DFT results

- superlattice of alternating (110) layers of perovskite SrTiO3 and SrSnO3, 1:1 cation-layer sequence, relaxed to zero stress, P21, apc ≤ bpc: PBEsol on r²SCAN+rVV10 geometries (remark: not checked against measurements) average Born effective charge of Ti along the a axis 5.73 e, bb component of the Born effective charge tensor averaged over Ti sites 5.79 e, mean Born effective charge Z*cc of Ti 5.75 e, average Born effective charge of O along the a axis -2.63 e, bb component of the Born effective charge tensor averaged over O sites -2.65 e, mean Born effective charge Z*cc of O -2.52 e
- Ba-doped Sr5Ti4O13 (Ruddlesden-Popper phase, 1 Sr replaced per 2 formula units), stress-free, space group Amm2, the ideal Ruddlesden-Popper cell's axes a ≤ b: PBEsol on r²SCAN+rVV10 geometries (remark: not checked against measurements; its symmetry isn't settled) average Born effective charge of Ti along the a axis 7.18 e, bb component of the Born effective charge tensor averaged over Ti sites 7.18 e, mean Born effective charge Z*cc of Ti 6.40 e, average Born effective charge of O along the a axis -3.17 e, bb component of the Born effective charge tensor averaged over O sites -3.17 e, mean Born effective charge Z*cc of O -3.00 e
- superlattice of alternating (110) layers of perovskite SrTiO3 and CaTiO3, 1 and 3 cation planes in turn, stress-free, space group Pcc2, pseudocubic axes a ≤ b: PBEsol on r²SCAN+rVV10 geometries (remark: not checked against measurements) average Born effective charge of Ti along the a axis 6.76 e, bb component of the Born effective charge tensor averaged over Ti sites 6.76 e, mean Born effective charge Z*cc of Ti 6.05 e, average Born effective charge of O along the a axis -3.08 e, bb component of the Born effective charge tensor averaged over O sites -3.08 e, mean Born effective charge Z*cc of O -2.87 e
- SrTiO3 in the perovskite structure with 3 Nd and 3 Al substituting for Sr and Ti, respectively, per 8 f.u., P1, one SQS, σij = 0, pseudocubic frame with a ≤ b ≤ c: PBEsol on r²SCAN+rVV10 geometries (remark: not checked against measurements) average Born effective charge of Ti along the a axis 6.53 e, bb component of the Born effective charge tensor averaged over Ti sites 6.70 e, mean Born effective charge Z*cc of Ti 5.96 e, average Born effective charge of Al along the a axis 3.28 e, bb component of the Born effective charge tensor averaged over Al sites 3.24 e, mean Born effective charge Z*cc of Al 3.89 e
- TiO2 in the rutile structure with Ti partially replaced by In and Sb (1 and 1, respectively, in 16 formula units), most stable of the configurations tested, unstressed P1 structure, axes as in ideal rutile with a ≤ b: PBEsol on r²SCAN+rVV10 geometries (remark: not checked against measurements; the rutile cell can't hold a distortion that may lower it) average Born effective charge of Ti along the a axis 6.01 e, bb component of the Born effective charge tensor averaged over Ti sites 6.00 e, mean Born effective charge Z*cc of Ti 7.39 e, average Born effective charge of Sb along the a axis 5.95 e, bb component of the Born effective charge tensor averaged over Sb sites 5.95 e, mean Born effective charge Z*cc of Sb 5.37 e
- Ba-alloyed SrTiO3 perovskite with 4 Ba on the Sr sublattice per 8 formula units, one quasi-random cell, (111) film clamped to the lattice of SrRuO3, space group Cc, pseudocubic axes a ≤ b ≤ c: PBEsol on r²SCAN+rVV10 geometries (remark: not checked against measurements; for one orientation of the dopants) average Born effective charge of Ti along the a axis 6.87 e, bb component of the Born effective charge tensor averaged over Ti sites 6.87 e, mean Born effective charge Z*cc of Ti 6.85 e, average Born effective charge of O along the a axis -3.18 e, bb component of the Born effective charge tensor averaged over O sites -3.18 e, mean Born effective charge Z*cc of O -3.18 e
- In/Mo co-substituted anatase TiO2 with 2 In and 1 Mo on the Ti sublattice per 16 f.u., stress-free C2 structure, lowest-energy arrangement identified, parent anatase axes, a ≤ b: PBEsol on r²SCAN+rVV10 geometries (remark: not checked against measurements) average Born effective charge of Ti along the a axis 6.40 e, bb component of the Born effective charge tensor averaged over Ti sites 6.40 e, mean Born effective charge Z*cc of Ti 5.44 e, average Born effective charge of In along the a axis 4.00 e, bb component of the Born effective charge tensor averaged over In sites 4.00 e, mean Born effective charge Z*cc of In 3.83 e